DFT results

PET-OMat-S (machine-learned potential) run on NbSiSe (P4/nmm), zinc replacing silicon, 1/8 substitution (remark: doubtful: it includes the strain energy of another functional's geometry) finished: energy of substitution = 0.61 eV
HSE06 run on AlAg₂ (P2/m), magnesium replacing silver (next to 10 Ag and 2 Al), 1/16 substitution finished: energy of substitution = -0.34 eV
r²SCAN run on Rh3BSn (I4/mcm), Ga substituting for Sn, 1 in 6 finished: energy of substitution = -0.07 eV
LDA run on Ba3Ga2Al3 (P63/mmc), In substituting for Ga, 1 in 8 (remark: doubtful: it includes the strain energy of another functional's geometry) finished: energy of substitution = 0.04 eV
SOGGA11 run on Nb₃Se₄ (P6₃/m), tellurium replacing selenium (6-fold site), 1/24 substitution (remark: doubtful: it includes the strain energy of another functional's geometry) finished: energy of substitution = 0.97 eV
r²SCAN run on Y₅Ge₃ (P6₃/mcm), hafnium replacing yttrium (8-fold site), 1/20 substitution finished: energy of substitution = 0.87 eV
HSE06+D3(BJ) run on AlSBr (C2/m), cadmium replacing aluminum, 1/12 substitution (remark: doubtful: it includes the strain energy of another functional's geometry) finished: energy of substitution = 3.02 eV
MACE-MPA-0 (machine-learned potential) run on stannite Cu2HgSnSe4 (I-42m), Pb substituting for Cu, 1 in 8 finished: energy of substitution = 0.46 eV